DFT results

4H-SiC [P63mc], Ga on Si's site, 4H polytype, charge 0, spin 1/2, on the hexagonal site of Si, about C1 symmetry, nucleus: Si with 4 C at 1.85 to 1.89 Å, 1.85 Å from the atom with the most spin
functional: DD-PBE0 on HSE06 geometries
remark: the isotropic part lacks core polarization
²⁹Si a_iso: 12.7 MHz
A_dip(²⁹Si) (A∥ = A_iso + 2A_dip): 0.25 MHz